Simulation summary

V5KS8 in C2/m, #12, neutral v_S (site 4 of 4), simulation box of 28 atoms by PBEsol+DMFT → largest long-lived d-shell local moment in the paramagnetic state 0.729 μB, max. d-shell μ_inst 1.960 μB
WC-type MoN in P-6m2, Sb substituting for Mo, 25% Sb by DFT (PBEsol) → density of states within about 0.4 eV of the Fermi energy 0.445 states/eV per atom